Simulation summary

Calculations on an N atom (bonded to 2 Si at 1.61 Å with an angle of 122°; 3.3 Å from the defect's centre; 6.4 Å into the amorphous Si3N4 from the other interface) at interstitial Si (charge -2; 5.8 Å into the amorphous Si3N4 from the interface) in a stack of SiO2/Si3N4 with DFT-HSE06 (remark: one small model of the interface; includes a wider rearrangement of the stack; a bond of the stack has broken) yield a ground-state intrinsic atomic orbital charge q_IAO of N of -1.19 e.